Q: What does RPBE give for SnSi2CGe2 in Cm, no. 8?
A: The density of states within about 0.2 eV of the Fermi level is 0.141 states/eV per atom.

Task: estimate the r2SCAN+rVV10 result for ordered Hf0.5Zr0.5Se1.5Te0.5 in P3m1, no. 156 (+0.5% isotropic strain within the (0001) plane).
Answer: density of states within about 0.2 eV of the Fermi level 0.125 states/eV per atom

Q: What does optB88-vdW give for TiN (under uniaxial strain of +0.5% in the [111] direction)?
A: The density of states within about 0.2 eV of the Fermi level is 0.433 states/eV per atom and the mean Fermi velocity is 6.857 10⁵ m/s.

Task: estimate the LAK result for WMoN in I41md (-1% uniaxial strain along [110]).
Answer: density of states within about 0.2 eV of the Fermi level 0.573 states/eV per atom